Calculated properties

1. adsorbate-free Ta(110), Cl atom (bonded to 4 Ta of the surface) of reacted MoCl5 (split into Mo (on Ta) and 5 × Cl (on Ta)), coverage 0.81 per nm²: r2SCAN+rVV10 (remark: other products may be lower) smallest r(Cl–Ta) to a substrate atom 2.50 Å, longest Cl–Ta(surf) bond length 2.94 Å, vertical offset Δz from the highest non-H atom of the pre-adsorption surface 1.9 Å